Computed values

BaMn2As2 (I4/mmm)
functional: r²SCAN
cell volume per atom: 23.4 Å³/atom

SrGeCl6 (R-3m)
functional: PBEsol
formation energy: -1.44 eV atom⁻¹

Ba2Ca2SbBiSe (I4mm)
functional: r²SCAN
average electron effective mass: 0.25 m₀

La2YBiO4Te2 (Amm2), ε_[010] = -2%, uniaxial
functional: HSE06
calculated VBM–CBM gap: 1.71 eV

Sc2LiCu2 (I4/mmm), lattice parameters set to Sc2PtCu2 values
functional: PBEsol
density of states N(E) averaged over approximately EF ± 0.2 eV: 0.633 states/eV per atom
Voigt–Reuss–Hill shear modulus: 34.78 GPa
VRH-averaged elastic modulus E: 91.96 GPa
C11: 108.6 GPa
C12: 78.73 GPa
C13: 66.48 GPa

Ti4MoIr3 (I4/mmm), lattice parameters set to Hf4MoIr3 values
functional: PBEsol
incompressibility: 111 GPa

Pb3WO6 (Fm-3m)
functional: r²SCAN
average electron effective mass: 0.40 m₀

β-trisilicon tetranitride, ε_[0001] = -2.4%, uniaxial
functional: LDA
harmonic mean of the directional hole effective masses: 1.047 m₀

Sc2AsTe (R-3m), ε_[11-20] = +2%, uniaxial
functional: PBEsol
calculated VBM–CBM gap: 0.00 eV

tin ditelluride (Pa-3), (111) in-plane biaxial strain of +3%
functional: PBEsol
energy relative to the unstrained structure: 1.819 meV atom⁻¹
avg. in-plane stress (+ = tension): 0.354 GPa

Li4RhO4 (I4/m)
functional: r²SCAN
remark: doubtful
average electron effective mass: 3.70 m₀

lead thiosilicate (P21/m)
functional: GLLB-SC
average electron effective mass: 0.43 m₀